Calculated properties

GaEt3 adsorbed on chlorinated rutile TiO2(110), with 2.6 terminal Cl and 2.6 bridging Cl per nm², undissociated, 0.87 molecules/nm² / r²SCAN+rVV10 (remark: at best metastable, as a reacted form is lower in r2SCAN+rVV10) / shortest bond from adsorbate Ga to surface Cl: 2.60 Å / shortest bond from adsorbate C to surface Ti: 2.59 Å / shortest bond from adsorbate H to surface Ti: 2.19 Å / largest change in Ga-C bond length on adsorption: 0.085 Å / largest change in C-C bond length on adsorption: -0.017 Å / largest change in C-H bond length on adsorption: 0.012 Å